First-principles data

compound  system  method  remark  result
amorphous SiO2 with 4.1 Si-CH3 per nm²  etch step (*O)3Si(CH3) + HF(g) + NH3(g) → (*O)3SiF + CH4(g) + NH3(g) (HF replacing CH3, with NH3 as the proton's relay), at the Si that starts bonded to O at 1.61, O at 1.64, O at 1.66 and C at 1.84 Å, whose 1.84 Å bond breaks, 1.45 nm² cell  r2SCAN+rVV10  one patch of a glass that a learned potential made; one site of one small amorphous model; the saddle covers only a later part of the step; charges from the smooth valence density  Bader charge of the reacting Si atom at the transition state 3.19 e; Bader charge of the reacting C atom at the transition state -0.50 e; Bader charge of the reacting F atom at the transition state -0.86 e; Bader charge of the reacting N atom at the transition state -1.27 e
β-Si3N4(0001) with a NH2 coverage of 6.0 nm⁻² and a NH coverage of 6.0 nm⁻²  etch step (*N)2SiF2 + H(g) → (*N)SiF2• + *NH (H• breaking the Si-N back bond, from the N side; once the site has reacted with 1 HF; the site also has a dative bond to *NH2), in-plane supercell area: 1.50 nm2  r2SCAN+rVV10  -  Bader charge of the reacting Si atom at the transition state 3.27 e; Bader charge of the reacting N atom at the transition state -2.11 e; Bader charge of the reacting H atom at the transition state -0.09 e